Computed values

GaN(0001) with three F for every four top Ga atoms, recoil ejection of Ga from the surface, kick along the outward normal to the Ga atom, which has 3 Ga-N and 2 Ga-F bonds to the surface and lies 1.78 Å below the highest atom, 1.05 nm² cell at 0 K, one trajectory after a recoil of 15.05 eV | r2SCAN molecular dynamics | outward normal displacement of Ga at t = 71.83 fs 3.57 angstrom | outward normal displacement of Ga at t = 82.99 fs 4.02 angstrom | outward normal displacement of Ga at t = 97.5 fs 4.55 angstrom | outward normal displacement of Ga at t = 113.29 fs 5.07 angstrom | outward normal displacement of Ga at t = 126.86 fs 5.51 angstrom